DFT results

| Formula | Symmetry | Theory | Calculated band gap [eV] |
|---|---|---|---|
| Gd₄MgMnCr₂O₁₂ | P1̄ | r2SCAN+U | 0.66 |